Calculated properties

Formula & Case & Theory & Remark & Result \\
\hline
the gas-phase dissociation ZrEtCl → ZrEt + Cl & - & B2GP-PLYP-D3(BJ)//ωB97X-D3(BJ) & not checked against measurements; a ground state's spin is unsure & bond cleavage energy at 0 K 5.33 eV \\
amorphous Al2O3 with 7.2 OH per nm², carrying the product of Mo(cht)(CO)3 → Mo(cht)(CO)2* + CO & reaction Mo(cht)(CO)2* + H2 → Mo(cht)(CO)2(H2) (which leaves the surface), 1.11 nm² cell, gas at 10 Pa & transition-state theory on rev-vdW-DF2//r2SCAN+rVV10 & not checked against measurements; one patch of a glass that a learned potential made; the slab has a lower form & log₁₀ of the net reaction rate per surface site (s⁻¹) at 150 °C, side reactions ignored -6.0; log₁₀ of the net reaction rate per surface site (s⁻¹) at 250 °C, side reactions ignored -4.0; log₁₀ of the net reaction rate per surface site (s⁻¹) at 350 °C, side reactions ignored -2.7; log₁₀ of the net reaction rate per surface site (s⁻¹) at 450 °C, side reactions ignored -1.8 \\
W(110) (clean surface) & (cyclopentadienyl)tris(dimethylamido)hafnium adsorbed on a full inhibitor layer of 3-hexyne (bound by hexyne → C6H9* + ½ H2; 3.4 per nm²), in-plane cell area 1.48 nm² & r2SCAN+rVV10 & not checked against measurements & energy of molecular adsorption, with negative values meaning bound -0.83 eV \\
amorphous 1:3:6 indium-gallium-zinc oxide & O atom (neighbours Ga at 1.93 Å (which has 4 O), Zn at 2.00 Å (4 O), Zn at 2.00 Å (4 O), In at 2.51 Å (5 O); 2.87 Å from the defect) at an O vacancy (charge +2; the missing O was bonded to 1 In and 2 Zn; nearest metals In at 2.3 Å, Zn at 2.6 Å, Zn at 2.9 Å, Zn at 2.9 Å and Zn at 3.1 Å) & HSE06 ΔSCF on r2SCAN geometries & not checked against measurements; a learned potential made the glass; without the cell's charged background, about 0.2 eV higher per unit of positive charge & O 1s XPS binding energy shift vs. the mean over O atoms in the defect-free film 0.37 eV \\